decomposition of adsorbed CH3CH(CH3)NC(CH3)NC(CH3)2O to adsorbed CH3CH(CH3)NC(CH3)N and adsorbed CH3C(CH3)O on the Cu(111) surface by rev-vdW-DF2 (remark: not checked against measurements) => ΔE of reaction with adsorbates at infinite separation 0.33 eV